Computed values

CuPdY2 in No. 11
functional: r²SCAN
46 component of the elastic stiffness tensor in Voigt notation: 0.1 GPa